First-principles data

Calculations on a PtS(101)/KCl(100) heterostructure with r2SCAN+rVV10 with HSE06 band edges yield a valence offset (film less substrate) of 2.86 eV and a conduction offset (film less substrate) of -2.16 eV.

With r2SCAN+rVV10 with HSE06 band edges, we obtain for a KI(110)/hexagonal CdSe(11-20) heterostructure a valence offset (film less substrate) of -0.872 eV and a conduction offset (film less substrate) of 2.38 eV.

Calculations on NiAl(110) on KBr(001) with r2SCAN+rVV10 yield a spacing of 3.64 Å.

With r2SCAN+rVV10 with HSE06 band edges, we obtain for an AlGaN$_{2}$(010) [wurtzite (10-10)]/GdVO$_{4}$(110) heterostructure (remark: 4f levels left out) a valence offset (film less substrate) of 2.34 eV and a conduction offset (film less substrate) of 2.27 eV.

With r2SCAN+rVV10 with HSE06 band edges, we obtain for Cu(001) on BaF2(111) (fluorite structure) an electron barrier of 3.22 eV.

Calculations on Pm-3m HfRu(100) on I222 Ag2BaSnS4(001), fit 3 with r2SCAN+rVV10 (remark: this method failed a lab check: work of separation) yield a work of separation of 2.62 J/m².

Calculations on Im-3m Li(110) on Fm-3m Fe3Al(110) with r2SCAN+rVV10 yield a work of separation of 1.94 J/m², a shortest distance across of 2.52 Å and a contact potential of -1.63 eV.

With r2SCAN+rVV10, we obtain for an AlP(100)/Na$_{2}$S$_{5}$(011) stack a work of separation of 1.11 J/m², a shortest distance across of 2.11 Å and an interface dipole of 0.219 eV.

With r2SCAN+rVV10 with HSE06 band edges, we obtain for a HoTe(100)/AlGaN$_{2}$(010) [wurtzite (10-10)] Schottky contact (remark: this method failed a lab check: a barrier's change between two metals on one substrate; 4f levels left out) an electron barrier of 1.98 eV and a hole barrier of 2.41 eV.

Calculations on Fm-3m Ag(111) on Cmce FeSi2(201) with r2SCAN+rVV10 yield a shortest distance across of 2.41 Å and an interface dipole of -0.0597 eV.

Calculations on a Pt(110)/Bi(0001) stack, coincidence cell 2 with r2SCAN+rVV10 yield a work of separation of 2.54 J/m², a shortest distance across of 2.65 Å and a contact potential of 1.29 eV.

Calculations on a CaGa$_{4}$O$_{7}$(20-1)/TiS$_{2}$(0001) stack with r2SCAN+rVV10 yield a work of separation of 0.0385 J/m², a shortest distance across of 2.37 Å and an interface dipole of 0.650 eV.

Calculations on a Pb(100)/PrOCl(001) stack with r2SCAN+rVV10 (remark: this method failed a lab check: work of separation) yield a work of separation of 0.244 J/m².

With r2SCAN+rVV10, we obtain for a Bi$_{2}$O$_{2}$Te(101)/TiO$_{2}$(110) [P4$_{2}$/mnm] stack a work of separation of 0.457 J/m², a shortest distance across of 2.60 Å and an interface dipole of -0.988 eV.

Calculations on a CoSn(10-10)/AgGaSe$_{2}$(110) stack with r2SCAN+rVV10 yield a shortest distance across of 2.30 Å and an interface dipole of -0.589 eV.

With r2SCAN+rVV10, we obtain for MgZn2S3 [Cmc21] a net moment of 0.00 μB per atom.